{"compound": "gaseous Zr(NCO)(OMe)3", "method": "PBE0-D3(BJ)", "distance from the central Zr to the ligand N atom [Å]": 2.078, "distance from the central Zr to the ligand O atom [Å]": 1.910, "intrinsic atomic orbital charge on the central Zr [e]": 1.61, "q(Zr) of the central atom from Bader analysis [e]": 2.64}
{"compound": "second transition state in the aqueous cleavage of the Zr-N bond of Zr(OH)3-NHZr(OH)3 (a cluster model of the oxidised surface of a nitride of Zr) by H2O2 (keeping its O-O bond)", "system": "3 further explicit waters, etchant at 1 mol/L, a path on which the metal first binds the new group; at this point: 2 H transfers", "method": "B3LYP-D4/C-PCM", "Zr-N bond distance (bond to the leaving group) [Å]": 2.364, "imaginary frequency (absolute value) [cm⁻¹]": 228}